Calculated properties

Compound & Space group & System & Method & Calculated E_gap [eV] \\
\hline
Mo3CAs & Cmcm & +1.5% biaxial strain in the (001) plane, other dimensions held & r²SCAN & 0.0 \\
BaOsF6 & R-3m & at 2.5 GPa & HSE & 2.2 \\
Zn2InSb2 & I4/mmm & -1.2% biaxial strain in the (110) plane & HSE & 0.0 \\
Cs4CdZnGe2 & C2/m & - & r²SCAN & 0.6 \\